First-principles data

Within HISS, the (001) NaRuBi₂O₆ surface (space group No. 14) (t_film = 8.0 Å) (remark: not the ground state) is found to have a net spin moment of 0.30 Bohr magnetons per atom.

A thin film exposing the (100) face of YRh₂B₂C (approximately 8 Å thick, with Cu on the outermost Rh sites) was studied in HSE06, where its net spin moment equals 0.05 Bohr magnetons per atom.

Within r²SCAN, the (11-20) Co₃Cu surface (space group No. 166) (t_film = 6.1 Å) is found to have a net spin moment of 1.40 Bohr magnetons per atom.

ScMnSi (space group No. 129) was studied in mBEEF, where its net spin moment equals 0.78 Bohr magnetons per atom.

FeCo₃Ga₄ (space group No. 123) was studied in r²SCAN+rVV10, where its net spin moment equals 0.48 Bohr magnetons per atom.

Within PBEsol, the (010) Ca₂FeMoO₆ surface (space group No. 14) (t_film = 5.5 Å) is found to have a net spin moment of 0.40 Bohr magnetons per atom.

Within LDA+U, the (100) FeHgO surface (space group No. 12) (t_film = 4.3 Å) is found to have a net spin moment of 1.32 Bohr magnetons per atom.

TaTiCo6 (space group Pmm2) was studied in r²SCAN (remark: doubtful), where its net spin moment equals 0.88 Bohr magnetons per atom.

Within PBEsol, a thin film exposing the (100) face of FeIr₂Pt (approximately 8 Å thick, with Ru on the outermost Fe sites) is found to have a net spin moment of 0.33 Bohr magnetons per atom.

Within r²SCAN, the (110) surface of Sc2FePt (space group P4/mmm) (6.7 Å film) is found to have a net spin moment of 0.40 Bohr magnetons per atom.

MoGeO₄ (space group No. 109) was studied in r²SCAN, where its net spin moment equals 0.33 Bohr magnetons per atom.

Hf₄Mn₂Fe₅Co (space group No. 12) was studied in HSE06, where its net spin moment equals 1.27 Bohr magnetons per atom.

the (001) YFeF₆ surface (space group No. 225) (t_film = 4.1 Å) was studied in HSE06, where its net spin moment equals 0.62 Bohr magnetons per atom.

the (010) wolframite nickel tungsten oxide surface (t_film = 16.9 Å) was studied in r²SCAN+rVV10 (remark: not the ground state), where its net spin moment equals 0.33 Bohr magnetons per atom.

ZnVO₃ (space group No. 63) was studied in HSEsol, where its net spin moment equals 0.20 Bohr magnetons per atom.

Within r²SCAN+rVV10, the (110) Cr₄Rh₄Ni₅ surface (space group No. 87) (t_film = 19.4 Å) is found to have a net spin moment of 0.90 Bohr magnetons per atom.